We ran transition-state theory on RPBE//r²SCAN+rVV10 on the etch step (*O)SiCl3 + HCl(g) + H2O(g) → *OH + H2O(g) + SiCl4(g) (HCl breaking the last Si-O back bond, with H2O as the proton's relay; once the site has reacted with 1 HCl) on α-quartz SiO<sub>2</sub>(0001) slab at a geminal hydroxyl coverage of 9.7 OH/nm² (1.44 nm² surface cell) (remark: r2SCAN+rVV10 missed its lab check on barriers; a lower adsorbed state, with the proton already passed, may exist) and found that its log₁₀[k(25 °C)/s⁻¹] for reaction from the adsorbed complex is -12.9, its log₁₀[k(250 °C)/s⁻¹] for reaction from the adsorbed complex is -2.0 and its log₁₀[k(600 °C)/s⁻¹] for reaction from the adsorbed complex is 3.9.
When the reaction Si-H* + BCl3 → Si-BCl2* + HCl (ligand exchange on a hydrogen-ended surface) on Si(100)-(2×1), with one H on each dimer atom (1.18 nm² cell) is calculated with transition-state theory on rev-vdW-DF2//r²SCAN+rVV10 (remark: not checked against measurements), the lg(k/s⁻¹), adsorbed state → TS, at 300 °C is 0.6 and the lg(k/s⁻¹), adsorbed state → TS, at 400 °C is 2.3.
When the reaction SbH3(g) → SbH2* + H* (dissociative adsorption) at the two atoms of one dimer (bare Ge and bare Ge) on H-terminated Si(001)-(2×1) except at the reaction site (2.36 nm² surface cell) is calculated with transition-state theory on HSE06-D3(BJ)//r²SCAN+rVV10 (remark: r2SCAN+rVV10 missed its lab check on barriers), the lg(k/s⁻¹), adsorbed state → TS, at 800 °C is 9.4 and the lg(k/s⁻¹), adsorbed state → TS, at 1000 °C is 9.8.